Simulation summary

Q: What does r2SCAN+rVV10 give for ErO5SbZr in P2_1/c, #14?
A: The theoretical density is 7.14 g/cm3 and the formation energy with respect to competing phases is 61 meV per atom.